| Compound | Symmetry | Case | Functional | Calculated bandgap [eV] |
|---|---|---|---|---|
| trigonal Mg2Al2Se5 | No. 164 | freestanding sheet, 2-layer | HSE06+D3 | 2.25 |